{"compound": "SnHgNa2", "space_group": "No. 216", "system": "(110) surface, film 5.1 angstroms in thickness", "method": "PBEsol", "surface energy σ [J/m2]": 0.32}